r²SCAN+rVV10 gives C2H5BrN6PbS (P21/c) an electrons per atom (filled shells, Br 4p) of 5.6 and a band centre from the valence band top (filled shells, Br 4p) of -1.76 eV.